We ran transition-state theory on r2SCAN+rVV10 on the reaction MoCl5 → MoCl4* + Cl* at a full inhibitor layer of 3-hexyne (bound by hexyne + H* → C6H11*; 2.8 per nm²), less one molecule per cell, on wurtzite CoO(0001) with 5.7 bridging OH per nm² (a model of cobalt's native oxide) (1.40 nm² cell, gas at 10 Pa) (remark: not checked against measurements; with estimated vibrations) and found that its Arrhenius activation energy at 400 °C, relative to the adsorbed state is 0.34 eV, its log10 of the first-order pre-exponential factor for reaction of the adsorbed species in s⁻¹ at 400 °C is 13.2, its log10 of the surface reaction rate constant relative to the adsorbed state, k in s⁻¹, T = 400 °C is 10.7 and its log10(forward TOF / s⁻¹) at 400 °C, without the back reaction is 4.1.
When the reaction Ru(tmm)(CO)3 → Ru(tmm)(CO)2* + CO (Ru(tmm)(CO)3 = tricarbonyl(trimethylenemethane)ruthenium) on β-Si3N4(0001) with Si-H and NH surface densities of 6.0 and 6.0 nm⁻² (lateral cell area 1.50 nm², under 10 Pa of gas) is calculated with transition-state theory on rev-vdW-DF2//r2SCAN+rVV10 (remark: this method missed its lab check on sticking probabilities; from a constrained structure, not a true saddle; with estimated vibrations), the Arrhenius activation energy at 250 °C, relative to the adsorbed state is 1.63 eV, the log10 of the surface reaction rate constant relative to the adsorbed state, k in s⁻¹, T = 250 °C is -4.4 and the log10 of the reaction probability per surface collision at 250 °C is -17.9.
We ran transition-state theory on r2SCAN+rVV10 on the reaction MoOCl4 → MoOCl3* + Cl* at a full inhibitor layer of 3-hexyne (bound by hexyne → C6H9* + ½ H2; 2.8 per nm²), less one molecule per cell, on bare TiN(100) surface (lateral cell area 1.78 nm², under 10 Pa of gas) (remark: not checked against measurements; its electronic state is in doubt; with estimated vibrations) and found that its Arrhenius activation energy at 400 °C, relative to the adsorbed state is 0.68 eV, its log10 of the first-order pre-exponential factor for reaction of the adsorbed species in s⁻¹ at 400 °C is 13.2, its log10 of the surface reaction rate constant relative to the adsorbed state, k in s⁻¹, T = 400 °C is 8.1, its log10(k_−1/s⁻¹) for the reverse step at 400 °C is 11.4 and its log10(forward TOF / s⁻¹) at 400 °C, without the back reaction is 4.1.
When the reaction Mn(iPr-amd)2 → C16H33MnN4* + H* (by C-H scission; Mn(iPr-amd)2 = bis(N,N'-diisopropylacetamidinato)manganese) on bare (111) face of copper (lateral cell area 1.48 nm², under 10 Pa of gas) is calculated with transition-state theory on optB88-vdW//r2SCAN+rVV10 (remark: r2SCAN+rVV10 missed its lab check on sticking probabilities; crowded by its periodic images; the adsorbed molecule has a nearly broken bond; with estimated vibrations), the Arrhenius activation energy at 250 °C, relative to the adsorbed state is 1.10 eV and the log10 of the surface reaction rate constant relative to the adsorbed state, k in s⁻¹, T = 250 °C is 4.5.
We ran transition-state theory on r2SCAN+rVV10 on the reaction Ru(dmbd)(CO)2* + H2 → Ru(dmbd)(CO)2(H2) (which leaves the surface) on hydroxylated monoclinic ZrO2(-111), with 4.5 bridging OH per nm², carrying the product of Ru(dmbd)(CO)3 → Ru(dmbd)(CO)2* + CO (1.33 nm² cell, gas at 10 Pa) (remark: not checked against measurements) and found that its Arrhenius activation energy at 250 °C, relative to the adsorbed state is 0.79 eV, its log10 of the first-order pre-exponential factor for reaction of the adsorbed species in s⁻¹ at 250 °C is 13.7, its log10 of the surface reaction rate constant relative to the adsorbed state, k in s⁻¹, T = 250 °C is 6.2, its log10(k_−1/s⁻¹) for the reverse step at 250 °C is 9.4, its Arrhenius desorption energy E_des of the gaseous product, T = 250 °C is 0.58 eV and its log10 of the pre-exponential of the product desorption step in s⁻¹ at 250 °C is 17.7.
When the reaction MoCl5 → MoCl4* + Cl* at a full inhibitor layer of butanal (bound by butanal → C4H7O* + ½ H2; 6.1 per nm²) on bare (0001) face of cobalt (lateral cell area 1.47 nm², under 10 Pa of gas) is calculated with transition-state theory on r2SCAN+rVV10 (remark: not checked against measurements; an unconfirmed saddle; the adsorbed precursor is ionized, so this holds only at about one per cell; the inhibitors move aside, over an unknown barrier; with estimated vibrations), the Arrhenius activation energy at 400 °C, relative to the adsorbed state is 2.14 eV, the log10 of the first-order pre-exponential factor for reaction of the adsorbed species in s⁻¹ at 400 °C is 12.1, the log10 of the surface reaction rate constant relative to the adsorbed state, k in s⁻¹, T = 400 °C is -3.9 and the log10(forward TOF / s⁻¹) at 400 °C, without the back reaction is -8.6.
We ran transition-state theory on r2SCAN+rVV10 on the reaction Mo(CO)6 → Mo(CO)5* + CO* at a full inhibitor layer of butanethiol (bound by BuSH → C4H9S* + ½ H2; 5.9 per nm²) on bare (110) face of molybdenum (lateral cell area 1.54 nm², under 10 Pa of gas) (remark: not checked against measurements; a higher saddle may lie on the way; from a constrained structure, not a true saddle; the inhibitors move aside, over an unknown barrier; the top is only an upper limit; the top may be a constrained point on the way into the layer; with estimated vibrations) and found that its Arrhenius activation energy at 250 °C, relative to the adsorbed state is 1.61 eV, its log10 of the surface reaction rate constant relative to the adsorbed state, k in s⁻¹, T = 250 °C is -5.2 and its log10 of the reaction probability per surface collision at 250 °C is -18.9.
We ran transition-state theory on rev-vdW-DF2//r2SCAN+rVV10 on the reaction Mo(NMe2)4 → C8H23MoN4* + H* (by C-H scission; Mo(NMe2)4 = tetrakis(dimethylamido)molybdenum) at a full inhibitor layer of aniline (bound by aniline → C6H6N* + ½ H2; 2.7 per nm²), less one molecule per cell, on bare (110) face of tungsten (lateral cell area 1.48 nm², under 10 Pa of gas) (remark: not checked against measurements; an unconfirmed saddle; its electronic state is in doubt; with estimated vibrations) and found that its Arrhenius activation energy at 250 °C, relative to the adsorbed state is 0.53 eV and its log10 of the surface reaction rate constant relative to the adsorbed state, k in s⁻¹, T = 250 °C is 3.5.
We ran transition-state theory on r2SCAN+rVV10 on the reaction MoO(OH)(acac)2* + H2 → MoHO(OH)(acac)* + Hacac on AlN(0001), with NH2 on three in four of the top Al atoms and NH3 on the rest, carrying the product of N-H* + MoO2(acac)2 → N-MoO(OH)(acac)2* (lateral cell area 1.00 nm², under 10 Pa of gas) (remark: not checked against measurements; an unconfirmed saddle; the adsorbed and transition states count from slightly different forms of the surface; the polar slab has an unscreened field; the precursor's own reaction is doubtful; the saddle covers only part of the step; with estimated vibrations) and found that its Arrhenius activation energy at 250 °C, relative to the adsorbed state is 1.07 eV, its log10 of the first-order pre-exponential factor for reaction of the adsorbed species in s⁻¹ at 250 °C is 12.3 and its log10 of the surface reaction rate constant relative to the adsorbed state, k in s⁻¹, T = 250 °C is 1.9.
When the reaction Ru(EtCp)2 → C14H17Ru* + H* (by C-H scission; Ru(EtCp)2 = bis(ethylcyclopentadienyl)ruthenium) at a full inhibitor layer of butanethiol (bound by BuSH → C4H9S* + ½ H2; 6.5 per nm²), less one molecule per cell, on bare NiAl(110) surface (lateral cell area 0.92 nm², under 10 Pa of gas) is calculated with transition-state theory on r2SCAN+rVV10 (remark: not checked against measurements; a higher saddle may lie on the way; a lower path may exist; the reference layer relaxed to a lower form; with estimated vibrations), the Arrhenius activation energy at 250 °C, relative to the adsorbed state is 3.69 eV, the log10 of the first-order pre-exponential factor for reaction of the adsorbed species in s⁻¹ at 250 °C is 14.0, the log10 of the surface reaction rate constant relative to the adsorbed state, k in s⁻¹, T = 250 °C is -21.5, the log10(k_−1/s⁻¹) for the reverse step at 250 °C is 3.9 and the log10 of the reaction probability per surface collision at 250 °C is -33.5.
When the reaction O-H* + GaMe3 → O-GaMe2* + CH4 (GaMe3 = trimethylgallium) at a full inhibitor layer of aniline (bound by aniline + OH* → C6H6N* + H2O; 4.2 per nm²), less one molecule per cell, on non-crystalline HfO2 with 6.7 surface OH groups per square nanometer (lateral cell area 1.19 nm², under 10 Pa of gas) is calculated with transition-state theory on r2SCAN+rVV10 (remark: not checked against measurements; one patch of a glass that a learned potential made; with estimated vibrations), the Arrhenius activation energy at 250 °C, relative to the adsorbed state is 0.35 eV, the log10 of the first-order pre-exponential factor for reaction of the adsorbed species in s⁻¹ at 250 °C is 8.6, the log10 of the surface reaction rate constant relative to the adsorbed state, k in s⁻¹, T = 250 °C is 5.3, the log10(k_−1/s⁻¹) for the reverse step at 250 °C is -7.1, the Arrhenius desorption energy E_des of the gaseous product, T = 250 °C is 0.06 eV and the log10 of the pre-exponential of the product desorption step in s⁻¹ at 250 °C is 12.6.
We ran transition-state theory on rev-vdW-DF2//r2SCAN+rVV10 on the reaction Ru(EtCp)2 → C14H17Ru* + H* (by C-H scission; Ru(EtCp)2 = bis(ethylcyclopentadienyl)ruthenium) at a full inhibitor layer of (3-aminopropyl)triethoxysilane (bound by APTES → SiC9H22NO3* + ½ H2; 1.3 per nm²) on bare Ru(0001) (1.57 nm² cell, gas at 10 Pa) (remark: not checked against measurements; the inhibitors move aside, over an unknown barrier; with estimated vibrations) and found that its Arrhenius activation energy at 250 °C, relative to the adsorbed state is 0.52 eV, its log10 of the surface reaction rate constant relative to the adsorbed state, k in s⁻¹, T = 250 °C is 7.8, its log10(k_−1/s⁻¹) for the reverse step at 250 °C is 4.9 and its log10 of the reaction probability per surface collision at 250 °C is -3.6.